{"compound": "cubic Si(100) covered by rhombohedral GeSb₂Te₄(0001), lattice match 4", "method": "r2SCAN+rVV10", "work of interfacial separation [J m⁻²]": 1.09, "minimum atom–atom distance between film and substrate [angstrom]": 2.50, "interfacial dipole energy [eV]": 0.607}
{"compound": "cubic InP(100) covered by tetragonal SrHBr(001)", "method": "r2SCAN+rVV10", "work of interfacial separation [J m⁻²]": 0.469, "minimum atom–atom distance between film and substrate [angstrom]": 3.03, "interfacial dipole energy [eV]": -0.208}
{"compound": "hexagonal WC(101̄0) covered by CsCl-type TbMg(100)", "method": "r2SCAN+rVV10", "work of interfacial separation [J m⁻²]": 3.67, "minimum atom–atom distance between film and substrate [angstrom]": 2.25, "ΔΦ (film relative to the substrate) [eV]": -2.57}
{"compound": "hexagonal CdSe(101̄0) covered by wolframite-type ZnWO₄(111)", "method": "r2SCAN+rVV10", "work of interfacial separation [J m⁻²]": 0.609, "minimum atom–atom distance between film and substrate [angstrom]": 2.36, "interfacial dipole energy [eV]": 0.549}
{"compound": "Pm-3m Na3OCl(110) on P-4m2 InGaSb2(100) [zincblende (110)], fit 2", "method": "r2SCAN+rVV10", "work of interfacial separation [J m⁻²]": 1.03, "minimum atom–atom distance between film and substrate [angstrom]": 1.88, "interfacial dipole energy [eV]": -3.90}
{"compound": "Pm-3m YB6(110) on P-4m2 InGaAs2(001) [zincblende (100)], fit 4", "method": "r2SCAN+rVV10", "remark": "this method failed a lab check: work of separation", "work of interfacial separation [J m⁻²]": 1.54}
{"compound": "Pnma CaZrO3(100) on Fd-3m Ge(110), fit 3", "method": "r2SCAN+rVV10", "work of interfacial separation [J m⁻²]": 1.39, "minimum atom–atom distance between film and substrate [angstrom]": 1.91, "interfacial dipole energy [eV]": -1.44}
{"compound": "cubic CaS(100) covered by tetragonal Sr₂ZnN₂(001)", "method": "r2SCAN+rVV10", "work of interfacial separation [J m⁻²]": 1.45, "minimum atom–atom distance between film and substrate [angstrom]": 2.56, "interfacial dipole energy [eV]": -2.49}